(101) surface of α-cristobalite SiO2 with 4.9 Q³ silanols/nm², band of the O-H stretch of hydrogen-bonded OH2 bonded to La (one mode per cell) at the reacting site after the step La-O-H* + Hf(NMe2)4 → La-O-Hf(NMe2)3* + HNMe2 (earlier: LaCp3 binds at O-H and loses Cp as CpH, then H2O replaces the grafted group's Cp with OH, releasing CpH (twice)), 1.6 nm² cell / GGA-PBEsol (remark: another conformer than in r2SCAN+rVV10; other bonds also changed, which the equation doesn't show; the product may have lower forms) / average length of the bonds undergoing the stretching vibration: 1.021 angstrom
bare (100) face of TiN, O atom (in CO; bonded to C) of the adsorbed product of the step CCTBA → CO* + C11H10Co2O5* (CCTBA dissociates at its Co-C bond), coverage 0.86 per nm² / PBEsol ΔSCF on r²SCAN+rVV10 geometries (remark: not checked against measurements; the product may have lower forms) / ΔE_B(O 1s) + Φ(adsorbate-free surface), relative to gaseous Co2(CO)6(HC≡CtBu), O bonded to C: -3.43 eV
beta-Ga2O3 (C2/m), F on O's site next to a vacancy of Ga, on the Ga site with 4 O neighbours at a mean 1.84 Å and the O site with 3 Ga neighbours at a mean 1.91 Å, net spin 3 μB at charge +1 and 2 μB at charge 0, in a metastable form at charge +1 / r²SCAN (remark: one charge would lose its carrier to a band; such energies were too low in their lab check) / E_em for electron capture at q = +1 (vertical, if radiative): 2.39 eV
a bilayer of α-In2Se3-type Ga2Te3 (fourfold side up) on α-In2Se3-type Ga2Te3 (fourfold side down) in AbBcA CaBbC stacking, sites lettered from the bottom, anions in capitals / r²SCAN+rVV10 (remark: not checked against measurements; a layer's own planes slip at some shifts, so it may keep its form only by symmetry) / VB maximum at 0.30 of the Γ-to-M segment (upper vacuum level set to zero): -4.473 eV / share of the VBM partial charge density in layer 1 from the bottom: 50 % / share of the VBM partial charge density in layer 2 from the bottom: 50 % / CBM at M vs. vacuum (top surface): -4.311 eV / share of the CBM partial charge density in layer 1 from the bottom: 50 % / share of the CBM partial charge density in layer 2 from the bottom: 50 %
amorphous HfO2 slab bearing 6.7 OH per square nanometer of surface, band of the bend of OH bonded to two Hf (the higher in wavenumber of 2 such; one mode per cell) at the reacting site after the step O-H* + SiMe3(NMe2) → O-SiMe3* + HNMe2, 1.2 nm² cell / GGA-PBEsol (remark: not checked against measurements; one small patch, and a learned potential made the glass; the product may have lower forms; rough, from few k-points) / in-plane IR intensity per cell (x + y): 170 km/mol
ZrC (zirconium carbide) (Fm-3m), Ta(i) migration / RPBE on r²SCAN geometries (remark: not checked against measurements) / 3D migration barrier: 1.60 eV / highest saddle-point energy along the Ta diffusion path relative to bulk Ta: 9.86 eV
amorphous In-Ga-O with In:Ga = 1:5, Ga atom (bonded to 4 O; to 5 O without the defect; 2.90 Å from the defect) at interstitial H (charge -1; as H on metal; nearest metals In at 1.7 Å, Ga at 2.3 Å, Ga at 2.7 Å, Ga at 2.9 Å and Ga at 3.0 Å) / r²SCAN (remark: not checked against measurements; a learned potential made the glass; usually not the lowest form at this charge; includes a lasting rearrangement of the glass; without the cell's charged background, about 0.2 eV higher per unit of positive charge; with the core hole its sign may differ) / Ga 1s binding energy shift in the initial-state approximation, relative to the Ga mean in the pristine film: -0.01 eV / initial-state ΔBE(Ga 1s) vs. the same atom without the defect: 0.06 eV
h-BN (P6_3/mmc), (N(B)–H(i)) defect complex, at the measured lattice, charge -2, spin 1/2, about C1 symmetry, nucleus: B with 4 N at 1.53 to 1.56 Å, 1.56 Å from the atom with the most spin / HSE (remark: in a test radical the isotropic part was over 25% off the all-electron value) / smallest-magnitude ¹¹B A-tensor principal component: -8.71 MHz / ¹¹B principal hyperfine component A_2 (intermediate in magnitude): -14.2 MHz / largest-magnitude principal value of A(¹¹B): -15.2 MHz / core spin-polarisation contribution to the ¹¹B Fermi contact term: 1.67 MHz
dissociation of adsorbed SiH2I2 into SiH2I* and I* on Si-terminated WSi2(112) (tetragonal phase) bearing 4.0 N(CH3)2 per nm², 1.24 nm² cell / r²SCAN+rVV10//rev-vdW-DF2 (remark: the same calculation in rev-vdW-DF2 missed its lab check on clean surfaces' barriers; the barrier may be too high, as the path starts above the reactants' lowest state; the saddle has no imaginary mode on a rigid slab; the layer rearranges into a higher form than its reference, and a lower one may exist; it binds differently on the clean surface) / change in apparent activation energy relative to the clean surface, both measured from the gas phase: 0.80 eV
Al7BN8 (Cm), C(B), an ordered alloy / DD-RSH-CAM (remark: this method missed its lab check) / (-2/0) level relative to the valence band maximum: 4.43 eV / (-2/0) level's depth below the conduction band minimum: 1.47 eV
NiSi2 (nickel silicide) (Fm-3m), H(i) migration, no tunneling / r²SCAN + harmonic transition-state theory (remark: not checked against measurements; most of the impurity would be trapped at vacancies, so a measured diffusivity would be lower; reaching this path from the most stable site may cost more) / log10 diffusivity (m²/s, T = 100 °C): -9.0 / log10 diffusivity (m²/s, T = 400 °C): -7.9 / log10 diffusivity (m²/s, T = 800 °C): -7.6 / diffusion activation energy Q (from the slope of the Arrhenius plot at 400 °C): 0.13 eV / log10 of the diffusion pre-exponential factor D_0 (m²/s) at 400 °C: -6.9
ZnSe (zinc selenide), Fe(Zn), in its lowest form at each charge / HSE (remark: not checked against measurements) / Ω_rel for q = +1 with E_F at the valence-band maximum: 3.6 Å3 / relaxation volume in charge state +1 with the Fermi level at the conduction band minimum: 15.2 Å3 / dΔE_f/dε for (001) in-plane biaxial strain (positive in tension), q = +1, ε_F = 0 at the VBM: -12 meV/% / first derivative of the defect formation energy with respect to tensile strain, [110] uniaxial stress, q = +1, Fermi level pinned at the top of the valence band: -6 meV/%
bixbyite In2O3 (Ia-3), Mg on In's site, on the In site with 6 O neighbours at a mean 2.19 Å, net spin 1 μB at charge 0 and 0 μB at charge -1, in a metastable form at charge -1 / DD-r²SCAN + one-dimensional multiphonon theory with HSE06 coupling (remark: the same atoms are lower as another defect; the host also self-traps holes; from an extrapolated curve; near or past the s-wave limit, so it only shows fast capture; such values missed their lab check badly, and real capture can be far faster) / direct multiphonon-emission cross section for valence-band hole capture at 300 K, q = -1: 1.4e-13 cm²
pristine Ir(111) slab, band of the C-H stretch of CH bonded to two C and Co (5 modes per cell) at the reacting site after the step CoCp(CO)2 → Co(C5H5)(CO)* + CO*, 1.0 nm² cell / r²SCAN+rVV10 (remark: such values missed their lab check in r2SCAN+rVV10; the product may have lower forms) / harmonic wavenumber of the lowest mode in the band: 3199 cm⁻¹ / harmonic frequency ω of the band's highest-frequency mode: 3245 cm⁻¹
N2O(ads) → N2(ads) + O(ads) on chd-precovered (1.9 nm⁻²) Ru(0001), 1.59 nm² cell, chd: 1,3-cyclohexadiene / r²SCAN+rVV10//rev-vdW-DF2 (remark: the same calculation in rev-vdW-DF2 missed its lab check on clean surfaces' barriers; the clean surface's value is doubtful; the clean surface's cell may differ in width) / change in apparent activation energy relative to the clean surface, both measured from the gas phase: -0.06 eV
pristine (111) facet of Rh, ordered monolayer of the phosphonic acid C6H6F9O3P (R-PO(OH)2 → RPO3H* + ½ H2, R = 1H,1H,2H,2H-perfluorohexyl), 2.68 molecules per nm², 1 per cell / BEEF-vdW on rev-vdW-DF2 geometries (remark: this kind of calculation missed its lab check; such changes were mostly too negative) / change in work function after coating (Δφ): 0.09 eV
Pca2₁ ZrO2 with Y on 9.38% and V on 9.38% of the cation sites, stress-free, one quasi-random Zr26Y3V3O64 cell, uniform polarization reversal through the tetragonal structure / r²SCAN+rVV10 (remark: this method missed its lab check; the polar phase is strongly distorted; real films switch at far lower fields) / E_c,int from the path's maximum slope, forward direction: 12.5 MV/cm / intrinsic E_c from the steepest slope of the path (backward): 11.7 MV/cm
bare Ta(110), ordered monolayer of the phosphonic acid C10H6F17O3P (R-PO(OH)2 → RPO3* + H2, R = 1H,1H,2H,2H-perfluorodecyl), 3.72 molecules per nm², 2 per cell / rev-vdW-DF2 (remark: this kind of calculation missed its lab check) / SAM thickness (uncoated surface's top atom to molecules' top atom, H atoms excluded): 16.0 angstrom
perovskite CaTiO3 with 1 K for Ca and 1 Nb for Ti per 8 formula units, one quasi-random cell, stress-free, space group P1, pseudocubic axes a ≤ b ≤ c / r²SCAN+rVV10 (remark: not checked against measurements; the perovskite cell's tilts and polarity may come from its cation order; includes local shifts around the defects) / average polar displacement of Ti along a: 0.020 angstrom / b component of the average Ti polar displacement: 0.035 angstrom / mean Ti polar displacement along the c axis: 0.072 angstrom
rutile SnO2 (P42/mnm), Pt on Sn's site, charge +1, spin 1/2, about D2h symmetry, nucleus: Sn with 6 O at 2.05 to 2.16 Å, 3.73 Å from the atom with the most spin, mean of 4 alike / HSE (remark: the isotropic part lacks core polarization) / smallest-magnitude principal value of the ¹¹⁹Sn hyperfine tensor: 39.2 MHz / principal ¹¹⁹Sn hyperfine coupling constant of intermediate magnitude: 41.0 MHz / largest-magnitude ¹¹⁹Sn A-tensor principal component: 44.9 MHz
Si(OH)3-NHSiH3 Si3N4 model cluster at the second transition state of its Si-N bond hydrolysis in pure water, 4 further explicit waters, in pure water, associative path; at this point: H transfer / ωB97M-V/SMD//B3LYP-D4 / Wiberg bond index (WBI) for the Si-N bond to the departing group: 0.41 / partial charge on the central Si from IAO population analysis: 1.83 e / IAO charge on the leaving N: -0.94 e
decomposition of Si2H6* to SiH3SiH2* + H* on Co/Si-terminated CoSi(100) preloaded with 1.9 (EtCp)/nm², 1.56 nm² cell / RPBE//rev-vdW-DF2 (remark: the clean surface's value is doubtful; the clean surface's cell may differ in width) / change in apparent activation energy relative to the clean surface, both measured from the gas phase: 0.32 eV
the gas-phase ligand exchange B(CH2CH3)2(CH3) + Zn(C2H5)2 → B(CH2CH3)3 + Zn(C2H5)(CH3) / ωB97X-D3(BJ) / entropy change of the reaction at 298 K and 1 bar: -11.7 J/(mol K) / vibrational zero-point term in Δ_rH: -0.7 kJ mol⁻¹
glassy InGaZnO4, reaction In-O + NH3 → In-NH2 + H-O of one molecule with one In-O bond, at one 2.12 Å bond picked for a low transition state, with the attacked In bonded to 6 O, and the leaving O to 1 Zn and 2 In at angles of 116° and 138° to the bond / PBE0-D3(BJ) on r²SCAN+rVV10 geometries (remark: a learned potential made the glass) / calculated E_LUMO − E_HOMO at Γ for the starting cell without the molecule: 3.24 eV / calculated E_g(Γ) of the cell in the reactant complex: 3.47 eV / calculated electronic gap of the cell at k = 0 in the transition state (TS): 3.22 eV / calculated zone-center band gap of the reacted supercell: 3.32 eV